Formula	Symmetry	Case	Method	Remark	a_iso(¹⁴N) [MHz]	Dipolar hyperfine coupling T of ¹⁴N (A∥ = A_iso + 2T) [MHz]
wurtzite AlN	P63mc	Be on Al's site next to Ti on Al's site, charge +1, spin 1/2, about Cs symmetry, nucleus: N with 3 Al at 1.89 Å, with the most spin	r2SCAN on HSE06 geometries	in a test radical the isotropic part was over 25% off the all-electron value	42.8	34.3